First-principles data

Within rSCAN, marcasite-type RuSb<sub>2</sub> is found to have a calculated electronic gap between occupied and empty levels of 0.151 eV.

Within HSE, the (100) surface plane of Mg<sub>2</sub>SnO<sub>4</sub> in Pbam, No. 55 (13.0 Å thick film) is found to have a valence band maximum below the vacuum level of 7.61 eV.

Within r²SCAN, Ti5Ga4 in P63/mcm is found to have a density of states within about 0.4 eV of the Fermi energy of 0.987 states/eV per atom.

Within GGA-PBE, the (010) surface of Li2CuO2 in Immm (3.7 Å film) is found to have an electron work function of 2.65 eV.